Calculated properties

According to DFT (PBEsol), the band of the rock of CH3 bonded to C (mixed with the C-C stretch of CH2 bonded to C and Si; the lower in wavenumber of 2 such; one mode per cell) at the reacting site after the step O-H* + Si(nPr)Cl3 → O-Si(nPr)Cl2* + HCl on a-SiO2 terminated by OH at an areal density of 4.1 nm⁻² (in-plane cell area of 1.5 nm²) (remark: not checked against measurements; one small patch, and a learned potential made the glass; the product may have lower forms) has a per-cell infrared absorption intensity for light polarized normal to the surface of 0.4 km/mol.
At the r2SCAN+rVV10 level, the band of the Si-P stretch of PH2 bonded to Si (mixed with the motion of the slab's own bonds; one mode per cell) at the reacting site after the step PH3(g) → PH2* + H* (at an adatom and the nearest rest atom (bare Si and bare Si)) on clean Si(111)-2×2 with adatoms (in-plane cell area of 1.5 nm²) (remark: not checked against measurements; this method's intensities are noisy on Si and Ge, and weak ones by twofold or more; the product may have lower forms) shows a per-cell infrared absorption intensity for light polarized normal to the surface of 1.4 km/mol.